Simulation summary

Sr3Pt4Zn4 in Immm was studied in DFT-r2SCAN, where its lattice parameter a equals 4.266 Å, its unit-cell parameter b equals 4.317 Å and its c lattice constant equals 26.04 Å.

Within DFT-HSE06, Ir8 Ni2 V1 in C2/m is found to have an average DOS within approximately ±0.4 eV of the Fermi level of 0.692 states/eV per atom.

N8 Si5 Sn1 in Pm was studied in PBEsol+D3(BJ), where its hole eff. mass (directional harmonic avg.) equals 1.614 m₀ and its Si3N4–Sn3N4 mixing energy (P63/m endmembers as reference) equals 90.31 meV/atom.

Ge3 Sc5 in P63/mcm was studied in r2SCAN+D3(BJ), where its average DOS within approximately ±0.4 eV of the Fermi level equals 0.566 states/eV per atom.

Within DFT-HSE06, a (11-20)-oriented At1 Co1 O6 Ra1 surface in P312 (10.4 Å slab) is found to have a theoretical E_gap of 2.05 eV.

a (100)-oriented Fe1 O6 Sb2 surface in P42/mnm (9.4 Å slab) was studied in N12, where its magnetic moment per atom equals 0.47 μB/atom.

Within DFT-HSE06, a (11-20)-oriented As2 Ga2 In3 Sb3 surface in R3m (4.4 Å slab) is found to have a VBM depth below vacuum of 5.32 eV.

Within WC, the (110) surface of WRh in P4/mmm (7.7 Å film) is found to have a workfunction of 4.40 eV.